First-principles data

At the r²SCAN level, TlYbZnCl7 in P-1 shows a formation energy per atom of -1.62 eV atom⁻¹.